Computed values

formula; system; method; remark; ΔE_ads (negative for stable adsorption) [eV]
adsorbed AlI₃ on the Al-terminated (001) surface of θ-CuAl₂ with an acetylacetonate (acac) precoverage of 2.2 per nm²; 1.83 nm² cell, acac: acetylacetonate; r²SCAN+rVV10//rev-vdW-DF2; "the same calculation in rev-vdW-DF2 missed its lab check on clean surfaces; the layer rearranges into a higher form than its reference, and a lower one may exist; the layer has a lower arrangement that the search missed"; -1.38